Calculated properties

Within r2SCAN meta-GGA, the (31-2) surface of Ti4WC4N (C2/m) is found to have an E_surf of 1.6 J/m².
Within r2SCAN+rVV10, Sr14Sn3As12 (R3) is found to have an elastic shear modulus of 27 GPa and a Young's modulus E of 66 GPa.
LiCaLuMg₃N₄ (P2₁/m) was studied in r2SCAN meta-GGA, where its theoretical density equals 4.73 g/cm3 and its cohesive energy per atom equals 4.32 eV atom⁻¹.
Within LDA against the same mixture, Zr₃Pt₃Sb₄ (I4̄3d) (compare: mixture) is found to have a formation energy with respect to competing phases (LDA) of 15 meV per atom.
Ni₇Pt₄Zn₂In₃N₂(001) surface (P4/mmm) (no spin) was studied in r2SCAN meta-GGA, where its E_surf equals 1.3 J/m².
The (110) surface of ReRu2Ir (Cmcm) was studied in r2SCAN meta-GGA, where its E_surf equals 3.2 J/m².
Within HSE06 hybrid DFT, Ag₂CuAsSe₄ (I4̄) is found to have a computed smallest direct band-gap energy Eg,dir of 0.41 eV and a computed band gap in the presence of spin-orbit coupling of 0.35 eV.
InGaP₂ (I4̄2d) was studied in r2SCAN meta-GGA, where its theoretical density equals 4.48 g/cm3, its energy relative to competing phases equals 22 meV per atom and its cohesive energy per atom equals 3.43 eV atom⁻¹.
Within G₀W₀@r2SCAN (with r2SCAN's spin-orbit coupling added), CdInGaGeN4 (I-4) is found to have a computed G0W0+SOC direct band gap of 1.72 eV and a computed energy of the minimum direct gap above Eg in G₀W₀ with SO coupling of 0.00 eV.
Within r2SCAN meta-GGA, strontium monoxide(011̄3) surface (P3̄m1) is found to have a ΔE_ads of undissociated CH₄ at the r²SCAN level of -0.23 eV.
The (101) surface of SrSiP2 (I-42d) was studied in r2SCAN meta-GGA, where its E_surf equals 0.9 J/m².
Within r2SCAN meta-GGA, ZnBeS₂ (R3m) is found to have a donor level depth EC − ED (hydrogenic model) of 103.4 meV, an effective donor Bohr radius aD of 8.6 Å and a total (electronic + ionic) dielectric constant ε0 for screening of a point charge of 8.0.
Nb₅Si₄(010) surface (Pnma) (slab: large) was studied in BEEF-vdW, on RPBE's structures, where its BEEF-vdW hydrogen adsorption energy E_ads equals -0.37 eV.
Within r2SCAN+rVV10, Bi₂Se₂S (Pnma) is found to have a theoretical density of 7.45 g/cm3, an energy relative to competing phases of 10 meV per atom and a cohesive energy per atom of 3.13 eV atom⁻¹.
Within r2SCAN meta-GGA, titanium(IV) oxide (C2/m) is found to have a theoretical density of 3.46 g/cm3, an energy relative to competing phases of 45 meV per atom and a cohesive energy per atom of 6.74 eV atom⁻¹. In the lab, TiO2 (phase not stated) shows a cohesive energy of 458 kcal/mol (experimental atomization energy). In the lab, TiO2 (rutile, P42/mnm) shows a density of 4.23 g/cm³.
Ti₃W₄C₇ (P3m1) was studied in r2SCAN meta-GGA, where its B0 equals 337 GPa.
Within r2SCAN+D4, BiSbO₄(OH)₂ (P1) is found to have a magnetization M of 0.0 μ_B/atom.
Within r2SCAN meta-GGA, Li₂HgSiTe₂S₂ (C2) is found to have a magnetization M of 0.0 μ_B/atom.
Within r2SCAN meta-GGA, Ba₂CuInS₄(310) surface (I4̄) is found to have an E_surf of 0.5 J/m².
Within r2SCAN+U, PbNi₂SnO₆ (R3) is found to have an enthalpy of formation of -1.4 eV atom⁻¹.
Within r2SCAN meta-GGA, Ca2Au9Zn2Sn (C222) is found to have a magnetization M of 0.0 μ_B/atom.
NiMnO3 (C2/m) was studied in r2SCAN+U, where its elastic shear modulus equals 76 GPa and its Young's modulus E equals 190 GPa.
Ba3Ag2O5 (Cmcm) was studied in HSE06 hybrid DFT, where its computed smallest direct band-gap energy Eg,dir equals 1.26 eV.
Mg₂GeSeBrCl₃ (P3̄m1) was studied in r2SCAN meta-GGA, where its enthalpy of formation equals -1.6 eV atom⁻¹.
Within r2SCAN+rVV10, the (110) surface of LiRuZnSb (F-43m) is found to have an E_surf of 1.0 J/m².
Cu₄NiMn₇O₁₆ (C222₁) was studied in r2SCAN+U (remark: the magnetic order is undecided), where its magnetization M equals 0.8 μ_B/atom.
Within the study of adsorption in HSE06 (starting from r2SCAN's structures), Sc₄HfN₅(110) surface (I4/mmm) is found to have an adsorption energy E_ads of O at the HSE06 level of -0.27 eV.
ThZnAsN (R3̄m) (elements: metals) was studied in r2SCAN meta-GGA, where its lowest energy change on exchanging the positions of two dissimilar atoms equals 4.25 eV.
Within r2SCAN meta-GGA, TmAu₃ (I4/mmm) is found to have an elastic shear modulus of 29 GPa and a Young's modulus E of 80 GPa.
Tl₂Mg₂₄Te₁₃Se₁₃ (R3) was studied in HSEsol, where its enthalpy of formation equals -1.1 eV atom⁻¹.
Within r2SCAN+rVV10, CsHf₃Te₃ (P6₃/m) is found to have an enthalpy of formation of -0.7 eV atom⁻¹.
YZr₂Ta₃C₆ (C2/m) was studied in r2SCAN meta-GGA, where its magnetization M equals 0.0 μ_B/atom.